DFT results

crystal; symmetry; functional; calculated band gap [eV]
NaLi2Ba3Lu2YO9; C2221, No. 20; HSE06; 4.38
Nb3Cl7; Cmce, No. 64; HSE06; 1.41
Rb4NaLi3O4; Cm, No. 8; QSGW; 6.43
LiNbSeS; R3m; HSE06; 1.10
RbThAgPo3; Cmcm, No. 63; r²SCAN+rVV10; 1.30
TiW2Ga2B4; Immm, No. 71; r2SCAN; 0.00
Fe5Co2Pd5; P4/mmm, No. 123; r2SCAN; 0.00
rutile CrO2; P42/mnm; r2SCAN; 0.00